DFT results

(100) Sn5SSe4 surface (space group C2/m), slab thickness = 6.0 Å; r2SCAN meta-GGA; electron affinity 4.14 eV